First-principles data

alpha-moly disilicide [I4/mmm] by r²SCAN → bulk modulus B$_{0}$ 220 GPa [measured: bulk modulus = 210 GPa]
C14 Laves phase LuOs$_{2}$, spin polarisation off by r²SCAN → bulk modulus B$_{0}$ 239 GPa
PbSnS$_{2}$ [P2$_{1}$/m] by r²SCAN → bulk modulus B$_{0}$ 28 GPa
Heusler Co$_{2}$TiSn [Fm$\bar{3}$m] by r²SCAN → bulk modulus B$_{0}$ 172 GPa
SrMo$_{2}$O$_{7}$ [C2/c] by r²SCAN → bulk modulus B$_{0}$ 36 GPa
BaNiC$_{2}$ [P4/mmm] by r²SCAN+rVV10 → bulk modulus B$_{0}$ 67 GPa
Na$_{3}$Co$_{3}$Ge$_{2}$O$_{10}$ [C2/m] by r²SCAN → bulk modulus B$_{0}$ 110 GPa
cesium tetrafluoroaurate(III) (CsAuF$_{4}$) [Immm] by r²SCAN → bulk modulus B$_{0}$ 22 GPa
LuPt2Si2 [Cmme] by r²SCAN → bulk modulus B$_{0}$ 172 GPa
rhodium(III) oxide hydroxide (RhO$_{2}$H) [Pnnm], spin polarisation off by r²SCAN → bulk modulus B$_{0}$ 248 GPa
Ti$_{2}$Pb$_{2}$C [P6$_{3}$/mmc] by r²SCAN → bulk modulus B$_{0}$ 70 GPa
Cu2Sb-type manganese aluminum germanide [P4/nmm] by r²SCAN → bulk modulus B$_{0}$ 110 GPa